First-principles data

The (001) facet of lanthanum protactinium titanium nitride (LaPaTi2N4) (Pmmn) was studied in r2SCAN meta-GGA, where its electron work function equals 1.65 eV.
Within r2SCAN meta-GGA, the (10-12) facet of zirconium molybdenum carbide (Zr2Mo3C5) (P6_3/mmc) is found to have an electron work function of 3.94 eV.